{"compound": "orthorhombic CoNi2Si6 (100)", "space_group": "Immm", "system": "5.7 Å film", "method": "DFT-PBE", "average nearest-neighbor distance ⟨dNN⟩ [Å]": 2.317, "film thickness measured between the outermost atomic centers [Å]": 3.884, "shortest interatomic distance d_min [Å]": 2.283}
{"compound": "tetragonal KBa4Sb3O", "space_group": "I4/mcm", "system": "neutral O interstitial, 36-atom cell, from the pure elements", "method": "DFT (r2SCAN)", "defect formation energy [eV]": -2.34}
{"compound": "rhombohedral ScAgS2 (11-20)", "space_group": "R3m", "system": "7.4 Å film", "method": "DFT-PBEsol", "electron affinity [eV]": 4.03}
{"compound": "anatase TiO2 (110)", "space_group": "I41/amd", "system": "4.0 Å film", "method": "DFT-PBEsol", "calculated direct gap Eg,dir [eV]": 1.894, "observed": "bulk TiO2 (anatase, I41/amd): smallest direct gap 3.5 eV"}
{"compound": "CrFe2", "system": "(10-10)-oriented slab, about 10 Å thick ({211} on the underlying cubic axes), with Ni for the outermost Fe", "method": "DFT-PBEsol", "DOS within ~0.2 eV of EF [states/eV per atom]": 1.260, "spin polarization near EF [%]": 0.23, "largest local magnetic moment (spin contribution) [μB]": 1.987}
{"compound": "2H-TaS2", "method": "DFT (r2SCAN)", "DOS within ~0.2 eV of EF [states/eV per atom]": 0.728}
{"compound": "orthorhombic KNa2Cl3", "space_group": "Immm", "method": "WC", "formation energy from the elements [eV atom⁻¹]": -2.02}
{"compound": "trigonal CdZn5S6", "space_group": "P3m1", "system": "neutral Zn-site vacancy (site 3 of 5), 48-atom cell, from the pure elements", "method": "PET-OMat-S+D3(BJ) (machine-learned potential)", "defect formation energy [eV]": 3.81}
{"compound": "Na12Au2CuAgO8", "space_group": "Amm2", "method": "DFT-PBE", "K0 [GPa]": 39}
{"compound": "orthorhombic Ti2CN", "space_group": "Cmmm", "system": "Sn incorporated on the Ti sublattice (site 1 of 4), 12.5% Sn", "method": "DFT-PBE", "DOS within ~0.4 eV of EF [states/eV per atom]": 0.324}
{"compound": "tetragonal SnGeO4 (001)", "space_group": "P-421m", "system": "6.1 Å film", "method": "AM05", "calculated band gap [eV]": 1.25}
{"compound": "orthorhombic Sb4S3Se3", "space_group": "Pmc21", "system": "free-standing 2D crystal, 2 layers", "method": "PBE+D3(BJ)", "cleaving energy [J m⁻²]": 0.60}